When an O atom (bonded to 3 Ga at 1.85 to 1.97 Å) in amorphous InGaZnO4 of low density (4.75 g/cm³) (defect-free, quenched sample 8) is calculated with HSE06 on r²SCAN geometries (remark: such values missed their lab check; a learned potential made the glass), the electric quadrupole coupling constant C_Q of the O-17 nucleus is 3.95 MHz.